DFT results

We ran r²SCAN on a substitutional Os impurity at the Ti site (OsTi) in TiSi2 (titanium disilicide) (Cmcm) (element-rich limits at μ_i = μ_i(pure element) or where a vacancy formation energy reaches zero, other compounds neglected) (remark: not checked against measurements) and found that its Os impurity formation energy in the Ti-rich limit, referenced to bulk Os is 2.58 eV and its Os impurity formation energy in the Si-rich limit, referenced to bulk Os is 1.17 eV. We ran detailed balance with unit sticking on rev-vdW-DF2 on Hdmap adsorbed on Al/Cu-terminated η2-CuAl(001) (axes b < c < a) (Hdmap: 1-dimethylamino-2-propanol) (remark: this method missed its lab check on binding energies) and found that its log10 of the rate constant for desorption in s⁻¹ at 200 °C is 3.4, its log10 of the rate constant for desorption in s⁻¹ at 300 °C is 6.0 and its log10 of the rate constant for desorption in s⁻¹ at 400 °C is 7.8. When a Ga atom (with a share of the trapped electrons; neighbours O at 1.87, 1.88 and 2.03 Å; H at 1.99 Å; nearest metal Zn at 2.40 Å; 1.72 Å from the defect) at an O vacancy holding one H (charge -1; as H on metal; the missing O was bonded to 2 Ga and 1 Zn; nearest metals Ga at 1.7 Å, Ga at 2.0 Å, Zn at 2.2 Å, Ga at 3.6 Å and Ga at 3.6 Å) in amorphous Ga-Zn oxide (Ga:Zn = 1:1) is calculated with r²SCAN (remark: such values missed their lab check; a learned potential made the glass; metals trap two of the electrons), the ⁷¹Ga C_Q is 20.6 MHz and the EFG asymmetry parameter η is 0.77. When P substituting for Mo at the coincidence interface of tetragonal MoSi2(110) with O-terminated α-quartz SiO2(0001) (substituting for Mo 1.3 Å from the interface plane, one solute atom per 1.59 nm², matched at 9:7 surface cells, rotated by 19°, SiO2 strained by 4.4% and 4%) is calculated with r²SCAN (remark: not checked against measurements; an idealized interface, with no sites tried inside the SiO2; the partner has distorted), the E_seg vs. substitutional solute in bulk MoSi2 (E_seg < 0: segregation favored) is -6.69 eV. When the band of the antisymmetric deformation of CH3 bonded to Al (2 modes per cell) at the reacting site after the step AlHMe2 → AlMe2* + H* on clean (110) surface of molybdenum (in-plane cell area of 1.1 nm²) is calculated with rev-vdW-DF2 (remark: not checked against measurements; the product may have lower forms), the I_IR per cell (E ⊥ surface) is 0.7 km/mol. When a near-interface V_Si in the HfO2/SiO2/Si(001) gate stack (in Si, 3.0 Å from interface 1 (upper Si(001) face in contact with SiO2), site coordinated by 4 Si) is calculated with HISS (remark: one site in one model; a nearby site is lower; a lower state of another sort isn't counted; not converged with the cell's size; the same calculation in HSE06 missed its lab check), the effective U for charge state 0 is 0.32 eV and the effective U for charge state -1 is 0.69 eV. When an O atom (bonded to 1 Ga and 2 Zn; 3.80 Å from the defect) at an O vacancy holding two H (charge +2; as one H on metal and a hydroxyl; the missing O was bonded to 2 In and 1 Ga; nearest metals In at 2.0 Å, In at 2.1 Å, Ga at 2.8 Å, Ga at 3.0 Å and Ga at 3.4 Å) in amorphous multicomponent oxide with In, Ga and Zn cations in a mole ratio of 3:2:1 is calculated with r²SCAN (remark: such values missed their lab check; a learned potential made the glass), the NQCC C_Q for ¹⁷O is 5.45 MHz and the EFG asymmetry parameter η is 0.57. We ran LDA on antipolar HfO2 (Pbca, No. 61) with 3.12% N occupancy of the anion positions and 1.56% of the O positions unoccupied to compensate (epitaxially constrained to the polar phase's 0% biaxially strained (111) plane, in its own most stable orientation, Hf32O61N2 cell) (remark: not checked against measurements) and found that its ΔE vs. polar Pca21 film is -14.9 meV per formula unit.